DFT results

Formula & System & Method & Remark & E$_{t}$ − E$_{v}$ (+1/-1), a-Si$_{2}$N$_{2}$O [eV] & E$_{CBM}$(a-Si$_{2}$N$_{2}$O) − ε(+1/-1) [eV] \\
\hline
interstitial H in the Si$_{2}$N$_{2}$O/Si(001) interface region & 0.4 Å into the amorphous Si2N2O from interface 2, bonded to 1 N at charge +1, bonded to 1 N at charge -1 & DFT-HSE06 & one site in one model; one charge is only metastable; the H stays a proton, with its electrons on the stack's own atoms; this method missed its lab check & 3.13 & 1.87 \\